Computed values

Formula  Case  Method  Remark  q_B(reacting Ti, TS) from Bader charge analysis [e]  q_B(reacting Mo, TS) from Bader charge analysis [e]  q_B(reacting Cl, TS) from Bader charge analysis [e]
clean TiN(100) surface  reaction MoO2Cl2 → MoO2Cl* + Cl* at a full inhibitor layer of 1,2,4-triazole (bound by triazole → C2H2N3* + ½ H2; 5.6 per nm²), less one molecule per cell,, 1.78 nm² cell  r2SCAN+rVV10  its electronic state is in doubt  1.91  2.50  -0.71